methylated a-SiO2 representing SiOCH, with surface densities of 2.8 nm⁻² for Si-CH3 and 1.4 nm⁻² for OH, reaction C2H3O2* + H2O → AcOH + OH* at a full inhibitor layer of acetic acid (bound by AcOH + OH* → C2H3O2* + H2O; 0.7 per nm²), 1.45 nm² supercell / HSE06-D3(BJ)//r2SCAN+rVV10 (remark: r2SCAN+rVV10 missed its lab check on layers' densities and losses; one patch of a glass that a learned potential made; the slab may have a lower form) / activation energy from the adsorbed state 0.53 eV / ETS relative to the separated reactants 0.03 eV / ΔE_rxn (separated reactants → adsorbed products) -0.48 eV / ΔE, separated reactants → separated products -0.01 eV / by-product desorption energy 0.47 eV
otherwise H-terminated Si(001)-(2×1), reaction GeH3* → GeH* + H2(g) (elimination from an adsorbed fragment; the group's H leaves with one of its own H atoms) at the two atoms of one dimer (Si-GeH3 and Si-H), 2.36 nm² surface cell / r2SCAN+rVV10 (remark: not checked against measurements; a higher saddle may lie on the way; the surface rearranged as it relaxed) / activation barrier 1.71 eV / backward barrier from the adsorbed products 0.30 eV